Simulation summary

Compound; Case; Functional; Remark; Result
reaction Al(MeCp)Cl2* → AlCl2* + (MeCp)* on Al-terminated D023-ZrAl3(110); -; harmonic transition-state theory on optB88-vdW//rev-vdW-DF2; the same calculation in rev-vdW-DF2 missed its lab check on barriers; "log10 of the forward rate coefficient in s⁻¹ at 200 °C 8.6; log10 of the forward rate coefficient in s⁻¹ at 300 °C 9.3; log10 of the forward rate coefficient in s⁻¹ at 400 °C 9.9; log10 k_b (s⁻¹ per site, unit coverages) at 300 °C 9.4; log10 of the reactive sticking probability at 300 °C 0.0"
reaction Cu(P(CH3)3)(Cp)* → Cu(P(CH3)3)* + (Cp)* on Al-terminated θ-CuAl2(001) precovered with 6.6 CH3 per nm²; 1.83 nm² cell; harmonic transition-state theory on r2SCAN+rVV10//rev-vdW-DF2; "the same calculation in rev-vdW-DF2 missed its lab check on clean surfaces' barriers; the surface itself rearranges; the saddle has no imaginary mode on a rigid slab; the layer rearranges into a higher form than its reference, and a lower one may exist; may be too fast, as any rise to the separated fragments isn't counted"; "log10 of the forward rate coefficient in s⁻¹ at 200 °C 9.4; log10 of the forward rate coefficient in s⁻¹ at 300 °C 9.6; log10 of the forward rate coefficient in s⁻¹ at 400 °C 9.7"